Computed values

formula; symmetry; method; remark; energy of mixing from PbGeCl6 and PbSiCl6 in the P312 structure [meV/atom]
rhombohedral Pb₃Si₂GeCl₁₈; R32; MACE-MPA-0+D3(BJ) (machine-learned potential); doubtful: the cell and its end members may not have kept one structure; -3.862
Pb3SiGe2Cl18; R32; PBE+D3(BJ); doubtful: the cell and its end members may not have kept one structure; -0.015